DFT results

aqueous [Ru(C6H4O2)2(H2O)2]⁻, octahedral, doublet, ligand bound by 4 phenolic O; ligand, in any protonation state: catecholate by B3LYP-D4/C-PCM with 12 explicit outer waters → mean bond length from Ru to the ligand's phenolic O 2.034 Å, Ru–water bond distance (avg.) 2.125 angstrom, no. of H-bonds donated to outer H₂O 4, number of HOH···solute hydrogen bonds from the outer waters 8
aqueous [Ru(C9H6NO)(H2O)4]²⁺, octahedral, doublet, ligand bound by 1 phenolic O and 1 ring N; ligand, in any protonation state: 8-hydroxyquinolinate by B3LYP-D4/C-PCM with 12 explicit outer waters → mean bond length from Ru to the ligand's phenolic O 1.964 Å, ⟨r(Ru–N_ring)⟩ 2.039 angstrom, Ru–water bond distance (avg.) 2.095 angstrom, no. of H-bonds donated to outer H₂O 8, number of HOH···solute hydrogen bonds from the outer waters 3